Calculations on the adsorption system SiOC(CH<sub>3</sub>)(CHC(CH<sub>3</sub>)(O)) on iridium (111) with r²SCAN+rVV10//rev-vdW-DF2 (remark: the same calculation in rev-vdW-DF2 missed its lab check) yield a formation energy (against CH4(g), H2O(g), SiH4(g) and H2(g)) of 2.50 eV.
With r²SCAN+rVV10, we obtain for O<sub>2</sub> on H-terminated 4H-SiC(0001), all top-layer Si dangling bonds capped by H (associative (non-dissociative) adsorption at 1.02 nm⁻²) (remark: at best metastable, as a reacted form is lower in r2SCAN+rVV10) a net Bader charge on the adsorbate of -0.01 e, a vacuum level shift on adsorption of -0.01 eV and a magnitude of the adsorbate's Hirshfeld spin moment of 2.00 μB.
With scalar-relativistic CCSD(T), we obtain for an isolated pair of neutral Be and La atoms (lowest electronic state found, classical scattering by the repulsive part of the potential, by centre-of-mass energy) (remark: not checked against measurements; less sure, as one determinant describes the pair poorly) a momentum-transfer cross section (at 100 eV) of 2.77 Å², a momentum-transfer cross section (at 300 eV) of 1.45 Å², a momentum-transfer cross section (at 1000 eV) of 0.641 Å² and a momentum-transfer cross section (at 3000 eV) of 0.263 Å².
With ωB97X-D3(BJ), we obtain for the product complex of the gas-phase ligand exchange SiHCl3 + Al(N(CH3)2)3 → SiHCl2N(CH3)2 + Al(N(CH3)2)2Cl (singlet state) a Al-Cl distance (bond that the reaction forms) of 2.12 Å and a Al-Cl Mayer bond order (bond that the reaction forms) of 1.16.
With GGA-PBEsol, we obtain for Lu<sub>5</sub>Ge<sub>3</sub> in No. 193 (at the r2SCAN equilibrium geometry) a ballistic conductance per area (across the (0001) plane) of 0.230 ×10¹⁵ S/m², a ballistic conductance per area (across the (10-10) plane) of 0.184 ×10¹⁵ S/m², a ballistic conductance per area (across the (11-20) plane) of 0.185 ×10¹⁵ S/m² and a ballistic conductance per area (across the (10-11) plane) of 0.218 ×10¹⁵ S/m².
Calculations on a Cl atom (bonded to 2 Hf of the surface) of reacted Si2Cl6 (split into Cl4Si2 (on Hf and O) and 2 × Cl (on Hf)) on bare m-HfO<sub>2</sub>(-111) surface (adsorption density 0.76 nm⁻²) with r²SCAN+rVV10 (remark: other products may be lower) yield a shortest bond length Cl-Hf (to the surface) of 2.55 Å, a longest bond length Cl-Hf (to the surface) of 2.98 Å and a height above the adsorbate-free surface's top heavy atom of 0.9 Å.
Calculations on Cr<sub>Ga</sub> in β-gallium oxide (Ga site, CN = 6 (O), d<sub>avg</sub> = 2.00 Å, M = 2 μB (q = +1), 3 μB (q = 0)) with HSE (remark: such barriers missed their lab check, and real ones can be far lower) yield a classical capture barrier from the configuration-coordinate curves (electron capture at charge +1) of 0.99 eV and a Marcus capture barrier (electron capture at charge +1) of 1.12 eV.
With r²SCAN, we obtain for Na<sub>i</sub> in ferroelectric lithium tantalate (remark: the guest may have taken a host atom's site) a distance from the Na atom to its nearest neighbour, O (charge +1) of 2.14 Å.
With r²SCAN+rVV10, we obtain for an O atom (in CO; bonded to C) of reacted Fe(CO)5 (split into C4FeO4 (on Cu) and CO (on Cu)) on clean (111) surface of copper (adsorption density 1.14 nm⁻²) (remark: other products may be lower) a bond length O-C of 1.16 Å and a height above the adsorbate-free surface's top heavy atom of 2.6 Å.
Calculations on Si–N bond cleavage by aqueous OH⁻ in the silicon nitride cluster model Si(NHSiH<sub>3</sub>)(OH)<sub>2</sub>-NHSiH<sub>3</sub> (3 additional explicit water molecules, 1 M etchant, associative mechanism) with ωB97M-V/SMD//B3LYP-D4 (remark: this method missed its lab check) yield a Gibbs energy of the product complex relative to the separated reactants (25 °C) of -33.9 kJ/mol.
Calculations on the reaction TaI* + H* → Ta* + HI* on Al-terminated Al<sub>3</sub>Ta(110) with optB88-vdW//rev-vdW-DF2 (remark: the same calculation in rev-vdW-DF2 missed its lab check; a lower minimum lies just before the saddle) yield an activation barrier from the separately adsorbed reactants of 2.11 eV.
With rev-vdW-DF2, we obtain for Mo(CH3C(CH2)(CH3)N)((CH3)3CN)(N(CH3)2)2 adsorbed on Mo(110) (remark: some starts fell apart, so it may be short-lived) a net Bader charge on the adsorbate of -2.16 e, a work function change on adsorption (one adsorbate per 1.75 nm²) of -1.30 eV and a highest harmonic wavenumber of the adsorbate of 3071 cm-1.
Calculations on the reaction [C6H5N]H* + Ta(NtBu)(NMe2)3 → [C6H5N]Ta(NtBu)(NMe2)2* + HNMe2 (Ta(NtBu)(NMe2)3 = (tert-butylimido)tris(dimethylamido)tantalum) at a full inhibitor layer of aniline (bound by aniline → C6H6N* + ½ H2; 2.0 per nm²) on bare W(110) (1.48 nm² cell) with optB88-vdW//r²SCAN+rVV10 (remark: not checked against measurements) yield a transition-state energy (relative to the separated reactants) of -0.30 eV, an activation barrier (from the adsorbed state) of 0.96 eV, a reaction energy (from the separated reactants to the adsorbed products) of -1.54 eV and a reaction energy (from the separated reactants to the separated products) of -1.10 eV.
Calculations on an O atom (bonded to 1 In and 2 Ga; 2.60 Å from the defect) at interstitial H (charge +1; as a hydroxyl; nearest metals Ga at 2.5 Å, Ga at 2.6 Å, In at 2.7 Å, In at 2.8 Å and In at 2.9 Å) in amorphous In-Ga oxide (In:Ga = 2:1) with r²SCAN (remark: such values missed their lab check; a learned potential made the glass) yield a quadrupole coupling C_Q of ¹⁷O of 4.53 MHz and a field-gradient asymmetry η of 0.27.
Calculations on gaseous Al(NH2)2 (name: diamidoaluminium) with binary-encounter-Bethe (BEB) theory on Hartree-Fock orbitals with an ωB97M-V threshold (remark: not checked against measurements) yield a peak total electron-impact ionization cross section of 8.40 Å² and an electron energy at the peak of the ionization cross section of 68 eV.
With r²SCAN, we obtain for Al on Cu's site in amorphous Cu50Zr50 (mean over sites) (remark: not checked against measurements; a learned potential made the glass; some hops end in hardly any well; only 2 sites gave a value; sites were chosen for an easy hop of the host's atom) a barrier to hop into a neighbouring Cu vacancy of 1.50 eV.
Calculations on the reaction Ru(tmm)(CO)3 → Ru(tmm)(CO)2* + CO (Ru(tmm)(CO)3 = tricarbonyl(trimethylenemethane)ruthenium) at a full inhibitor layer of acetylacetone (enol) (bound by Hacac + OH* → C5H7O2* + H2O; 2.0 per nm²) on amorphous TiO2 with 4.1 OH per nm² (1.46 nm² cell, gas at 10 Pa) with transition-state theory on r²SCAN+rVV10 (remark: not checked against measurements; an unconfirmed saddle; one patch of a glass that a learned potential made; with estimated vibrations) yield a log10 of the prefactor of the reaction from the adsorbed state in s⁻¹ (250 °C) of 12.7 and a log10 of the rate constant of the reaction from the adsorbed state in s⁻¹ (250 °C) of -7.3.
With HSE, we obtain for ZrTiAs in I4/mmm (r2SCAN structure) a mean Fermi velocity of 5.33 ×10⁵ m/s.
Calculations on a Zn atom (bonded to 4 O; 3.49 Å from the defect) at an O vacancy holding one H (charge +1; as H on metal; the missing O was bonded to 2 In and 2 Zn; nearest metals Zn at 1.8 Å, Zn at 2.0 Å, In at 2.3 Å, In at 2.6 Å and Ga at 3.4 Å) in amorphous oxide with a metal composition of In:Ga:Zn = 2:1:1 with r²SCAN (remark: such values missed their lab check; a learned potential made the glass) yield a quadrupole coupling C_Q of ⁶⁷Zn of 12.5 MHz and a field-gradient asymmetry η of 0.55.
Calculations on oxygen interstitial near the heterointerface of an amorphous Al<sub>2</sub>O<sub>3</sub> film on amorphous InGa<sub>3</sub>Zn<sub>2</sub>O<sub>8</sub> (1.2 Å into the amorphous Al2O3 from interface 2, bonded to 1 Ga + 1 O + 1 Zn at charge +2, bonded to 2 Al + 1 Zn at charge -2) with r²SCAN (remark: one site in one model; not converged with the cell's size; its depth differs with its charge; the same calculation in HSE06 missed its lab check) yield an effective correlation energy U (charge 0) of 1.76 eV.
Calculations on the reaction MoO2Br2 → MoO2Br* + Br* (opening one of the surface's Si-Si bonds) on Si(100)-(2×1), with one H on each dimer atom (1.18 nm² cell) with r²SCAN+rVV10 yield a length of the new Mo-Si bond in the product of 2.57 Å and a length of the new Br-Si bond in the product of 2.23 Å.
With RPBE//rev-vdW-DF2, we obtain for Ru(PF<sub>2</sub>)* → Ru* + PF<sub>2</sub>* on the Ru(0001) surface (remark: the saddle has no imaginary mode on a rigid slab) an activation barrier from the adsorbed reactant of 0.46 eV.
With r²SCAN, we obtain for AlPd in No. 198 (remark: not checked against measurements) a Schottky defect formation energy per formula unit (defects far apart) of 3.44 eV, an antisite pair formation energy (defects far apart) of 3.14 eV, a Pd Frenkel pair formation energy (defects far apart) of 5.06 eV and a Al Frenkel pair formation energy (defects far apart) of 5.54 eV.
With r²SCAN+rVV10//rev-vdW-DF2, we obtain for the reaction SiCl2N(CH3)2* → N(CH3)2* + SiCl2* on Si-terminated tetragonal WSi2(112) (remark: the same calculation in rev-vdW-DF2 missed its lab check) an activation barrier from the adsorbed reactant of 0.41 eV.
With r²SCAN-D4//ωB97X-D3(BJ), we obtain for the gas-phase dissociative ionization e⁻ + AsH(NHMe)2 → AsH(NHMe)⁺ + NHMe + 2 e⁻ (remark: not checked against measurements) a thermochemical threshold energy at 0 K of 9.43 eV.
With B2GP-PLYP-D3(BJ)//ωB97X-D3(BJ), we obtain for the gas-phase dissociation GaCpMe2 → GaMe2 + Cp (remark: not checked against measurements) a bond dissociation energy at 0 K of 3.06 eV.
With HSE, we obtain for P<sub>O</sub> in alpha-alumina in No. 167 (spin magnetic moments of 1 and 0 μB in charge states +4 and +3, respectively) (remark: it has rearranged away from the named sites; an unsure charge correction) a mass-weighted displacement ΔQ between the charge states (+4/+3) of 2.36 amu^½ Å and a largest displacement of an atom between the charge states (+4/+3) of 0.36 Å.
Calculations on an O atom (of a hydroxyl; neighbours In at 2.14 Å (which has 4 O), In at 2.25 Å (6 O), In at 2.40 Å (6 O); H at 0.990 Å; 0.99 Å from the defect) at interstitial H (charge +1; as a hydroxyl; nearest metals In at 2.6 Å, In at 2.7 Å, In at 2.8 Å, Ga at 2.8 Å and In at 3.0 Å) in amorphous oxide with a metal composition of In:Ga:Zn = 3:1:1 with r²SCAN ΔSCF (remark: a learned potential made the glass; without the cell's charged background, about 0.2 eV higher per unit of positive charge) yield a core-level O 1s binding-energy shift (relative to its element's mean in the defect-free film) of 1.72 eV.
Calculations on Cd-doped wurtzite ZnO with Cd on 16.7% of cation sites (σ = 0, single SQS configuration, Zn<sub>40</sub>Cd<sub>8</sub>O<sub>48</sub>) with r²SCAN+rVV10 (remark: this method missed its lab check) yield an optical permittivity perpendicular to c of 4.81 and an optical permittivity along c of 4.84.
Calculations on the reaction O-H* + HfCp(NMe2)3 → O-Hf(C5H5)(NMe2)2* + HNMe2 (with further changes of bonds; HfCp(NMe2)3 = (cyclopentadienyl)tris(dimethylamido)hafnium) on TiN(111) capped by 1 ML O in the next-layer N positions, with one in three O bearing H (cell footprint 0.93 nm², gas pressure set to 10 Pa) with transition-state theory on r²SCAN+rVV10 (remark: this method missed its lab check on sticking probabilities; an upper limit; no saddle was found) yield a log10 of the reaction probability per collision (250 °C) of 0.0.
Calculations on a C atom (bonded to 3 H and C; one of 3 alike) of gaseous triethoxyarsine (As(OEt)3) (isolated molecule) with RPBE ΔSCF on r²SCAN+rVV10 geometries (remark: its lab check passed, but lacked some of these elements) yield a core-level C 1s binding energy (from the vacuum level, calibrated to one measured line) of 290.52 eV and a core-level C 1s binding-energy shift (relative to C bonded to 4 H in gaseous CH4) of -0.32 eV.
Calculations on an isolated W⁰–Au⁰ atom pair (positive sign corresponds to δ+ on Au, lowest electronic state obtained) with scalar-relativistic r²SCAN yield a dipole moment (1 Å apart) of -1.24 D, a dipole moment (1.1 Å apart) of -1.55 D, a dipole moment (1.2 Å apart) of -1.99 D, a dipole moment (1.3 Å apart) of -2.56 D, a dipole moment (1.4 Å apart) of -3.30 D and a dipole moment (1.5 Å apart) of -3.41 D.